DFT results

GaAlCdS$_4$ [P2], +2% uniaxial strain along [100]; SevenNet-0 (machine-learned potential); total energy per atom referenced to zero strain 0.996 meV atom⁻¹; uniaxial normal stress (compression negative) 0.688 GPa
ZnNiNb$_3$ [I4mm], -0.8% uniaxial strain along [100]; PET-OMAD-S (machine-learned potential); total energy per atom referenced to zero strain 0.164 meV atom⁻¹; uniaxial normal stress (compression negative) -0.486 GPa
NiCo [P4/mmm], -0.75% biaxial strain in the (001) plane; MACE-MPA-0 (machine-learned potential); total energy per atom referenced to zero strain 1.135 meV atom⁻¹; ⟨σ$_∥$⟩ (tension positive) -2.286 GPa
Al$_4$PAs$_3$ [Amm2], -2.4% biaxial strain in the (001) plane; MACE-MPA-0 (machine-learned potential); total energy per atom referenced to zero strain 8.261 meV atom⁻¹; ⟨σ$_∥$⟩ (tension positive) -2.427 GPa
WMo [Cmme], -2% biaxial strain in the (010) plane; EAM (force field); total energy per atom referenced to zero strain 21.49 meV atom⁻¹; ⟨σ$_∥$⟩ (tension positive) -11.31 GPa
Mg$_2$SSe [P$\bar{4}$m2], +1.2% biaxial strain in the (001) plane; PBE; total energy per atom referenced to zero strain 1.002 meV atom⁻¹; ⟨σ$_∥$⟩ (tension positive) 0.539 GPa
Al$_2$Mg$_3$O$_6$ [R3m], -0.8% biaxial strain in the (0001) plane; rigid-ion Morse (force field); total energy per atom referenced to zero strain 1.345 meV atom⁻¹; ⟨σ$_∥$⟩ (tension positive) -2.599 GPa
MoWO$_6$ [Imma], +0.5% uniaxial strain along [010]; MACE-MPA-0 (machine-learned potential); total energy per atom referenced to zero strain 0.470 meV atom⁻¹; uniaxial normal stress (compression negative) 2.073 GPa
SnAg$_3$P$_7$ [P2$_1$/m], +2% biaxial strain in the (001) plane; PET-MAD-S 1.6 (machine-learned potential); total energy per atom referenced to zero strain 7.008 meV atom⁻¹; ⟨σ$_∥$⟩ (tension positive) 2.677 GPa
Nb$_2$SrLi$_2$O$_7$ [Cmcm], -1.5% uniaxial strain along [010], other dimensions held; PBEsol; total energy per atom referenced to zero strain 2.762 meV atom⁻¹; uniaxial normal stress (compression negative) -4.591 GPa
HfZrO4 [P-3m1], +4.5% shear strain between [1-100] and [11-20]; PBE+D3(BJ); total energy per atom referenced to zero strain 12.21 meV atom⁻¹; shear stress τ 6.186 GPa
AlGaIn2As4 [Pmm2], ε_biax = +1% in the (100) plane; PBE; total energy per atom referenced to zero strain 1.567 meV atom⁻¹; ⟨σ$_∥$⟩ (tension positive) 1.008 GPa
GaIn$_2$N$_3$ [Cm], +1.2% uniaxial strain along [001]; PET-MAD-S 1.6+D3(BJ) (machine-learned potential); total energy per atom referenced to zero strain 1.068 meV atom⁻¹; uniaxial normal stress (compression negative) 2.062 GPa
WSnAl$_2$O$_8$ [Cm], +3.38% shear strain between [100] and [010]; PET-MAD-S 1.6 (machine-learned potential); total energy per atom referenced to zero strain 2.457 meV atom⁻¹; shear stress τ 1.958 GPa
NaLiBa2As2 [P-62m], +3% biaxial strain in the (10-10) plane; CHGNet 0.3.0 (machine-learned potential); total energy per atom referenced to zero strain 4.079 meV atom⁻¹; ⟨σ$_∥$⟩ (tension positive) 0.782 GPa
h-BN [P6$_3$/mmc], -2% biaxial strain in the (0001) plane; rVV10; total energy per atom referenced to zero strain 24.92 meV atom⁻¹; ⟨σ$_∥$⟩ (tension positive) -22.91 GPa
GaInZn$_3$O$_6$ [R3m], +1.5% uniaxial strain along [0001]; PET-MAD-S 1.6 (machine-learned potential); total energy per atom referenced to zero strain 1.640 meV atom⁻¹; uniaxial normal stress (compression negative) 2.954 GPa
Hf2SnSiO8 [I-4m2], +4.5% biaxial strain in the (100) plane; PBEsol; total energy per atom referenced to zero strain 49.09 meV atom⁻¹; ⟨σ$_∥$⟩ (tension positive) 13.75 GPa
Ge$_2$SiN$_4$ [P2$_1$/m], +0.8% biaxial strain in the (001) plane; PET-OMAD-S+D3(BJ) (machine-learned potential); total energy per atom referenced to zero strain 1.689 meV atom⁻¹; ⟨σ$_∥$⟩ (tension positive) 2.899 GPa
Cu2InGaSe4 [I-4], +1.5% biaxial strain in the (110) plane; PET-OMAD-S+D3(BJ) (machine-learned potential); total energy per atom referenced to zero strain 3.397 meV atom⁻¹; ⟨σ$_∥$⟩ (tension positive) 1.642 GPa
AlGa$_5$N$_6$ [P3m1], +1.2% biaxial strain in the (0001) plane; MACE-MPA-0 (machine-learned potential); total energy per atom referenced to zero strain 4.038 meV atom⁻¹; ⟨σ$_∥$⟩ (tension positive) 4.610 GPa
K2NiF4-type Ca$_2$SiO$_4$ [I4/mmm], -1% biaxial strain in the (110) plane; r2SCAN; total energy per atom referenced to zero strain 3.129 meV atom⁻¹; ⟨σ$_∥$⟩ (tension positive) -4.370 GPa
Ni$_4$SiGe$_3$ [Pm], +1% biaxial strain in the (010) plane; MACE-MPA-0 (machine-learned potential); total energy per atom referenced to zero strain 0.924 meV atom⁻¹; ⟨σ$_∥$⟩ (tension positive) 1.122 GPa
hexagonal-diamond Ge [P63/mmc], +1% uniaxial strain along [11-20]; RPBE; total energy per atom referenced to zero strain 0.800 meV atom⁻¹; uniaxial normal stress (compression negative) 0.966 GPa
GeSi$_{15}$ [Amm2], -1.6% biaxial strain in the (010) plane; Tersoff (force field); total energy per atom referenced to zero strain 6.346 meV atom⁻¹; ⟨σ$_∥$⟩ (tension positive) -3.255 GPa
GeSe, 2D sheet, +1% biaxial strain in its plane; PBE+D3; total energy per atom referenced to zero strain 1.451 meV atom⁻¹; mean normal membrane stress (tension positive) 0.392 N/m
Al$_2$GaPAs$_2$ [P3m1], +1% uniaxial strain along [0001]; GFN1-xTB (tight binding); total energy per atom referenced to zero strain 0.716 meV atom⁻¹; uniaxial normal stress (compression negative) 1.001 GPa
SnZrS$_4$ [P3m1], +4.5% shear strain between [1-100] and [0001]; PBE+D3(BJ); total energy per atom referenced to zero strain 1.050 meV atom⁻¹; shear stress τ 0.257 GPa
SnGe$_2$SiO$_8$ [Pmmm], +0.75% biaxial strain in the (001) plane; rigid-ion Morse (force field); total energy per atom referenced to zero strain 2.285 meV atom⁻¹; ⟨σ$_∥$⟩ (tension positive) 4.918 GPa
Ti2C [Fd-3m], -2% biaxial strain in the (001) plane; SevenNet-0 (machine-learned potential); total energy per atom referenced to zero strain 6.152 meV atom⁻¹; ⟨σ$_∥$⟩ (tension positive) -3.797 GPa
Ta$_2$CaO$_6$ [P4$_2$/mnm], +1.6% biaxial strain in the (100) plane; CHGNet 0.3.0 (machine-learned potential); total energy per atom referenced to zero strain 4.167 meV atom⁻¹; ⟨σ$_∥$⟩ (tension positive) 3.279 GPa
SnGe [Fmmm], +0.75% shear strain between [010] and [100]; PET-OMAD-S (machine-learned potential); total energy per atom referenced to zero strain 0.100 meV atom⁻¹; shear stress τ 0.185 GPa